{"formula": "Pca2_1 Hf0.5Zr0.5O2 (110) slab in vacuum (8 cation layers)", "case": "peroxo species formed by adding 1 O to each surface of a 37 Å² cell, c-axis polarization, Hf and Zr occupying alternate cation planes", "xc": "r²SCAN on r²SCAN+rVV10 geometries", "remark": "not checked against measurements", "surface energy σ (mean of both faces, relative to the crystal and free O2 at 0 K) [J/m^2]": 1.74, "energy with respect to the bulk monoclinic (P21/c) phase and isolated O2 at 0 K [meV per cation]": 555.9, "E_rel of the parent crystal (reference: bulk monoclinic P21/c) [meV per cation]": 55.3, "E_ads per O bound as peroxide (vs. bare film + O2, negative if favorable) [eV]": 0.047, "magnitude of the vacuum-level step across the film [eV]": 0.01}